formula & symmetry & method & result \\
\hline
C$_{16}$H$_{18}$RuS$_{2}$ & P-1 & r2SCAN+rVV10 & mean atoms-in-molecules (AIM) charge on Ru 0.76 e; mean atoms-in-molecules (AIM) charge on C -0.07 e; mean atoms-in-molecules (AIM) charge on H 0.04 e; mean atoms-in-molecules (AIM) charge on S -0.22 e \\
Fe$_{3}$InSnS$_{2}$ & R-3m & DFT-r2SCAN & mean atoms-in-molecules (AIM) charge on Fe 0.37 e; mean atoms-in-molecules (AIM) charge on In 0.49 e; mean atoms-in-molecules (AIM) charge on Sn 0.27 e; mean atoms-in-molecules (AIM) charge on S -0.93 e \\
C$_{11}$H$_{6}$ClN$_{4}$O$_{3}$Re & P-1 & r2SCAN+rVV10 & mean atoms-in-molecules (AIM) charge on Re 1.54 e; mean atoms-in-molecules (AIM) charge on C 0.65 e; mean atoms-in-molecules (AIM) charge on O -1.19 e; mean atoms-in-molecules (AIM) charge on N -1.29 e; mean atoms-in-molecules (AIM) charge on H 0.12 e; mean atoms-in-molecules (AIM) charge on Cl -0.68 e \\
TiTaV2O6 & P1 & r2SCAN+U & mean atoms-in-molecules (AIM) charge on Ti 2.04 e; mean atoms-in-molecules (AIM) charge on Ta 2.91 e; mean atoms-in-molecules (AIM) charge on V 1.59 e; mean atoms-in-molecules (AIM) charge on O -1.35 e \\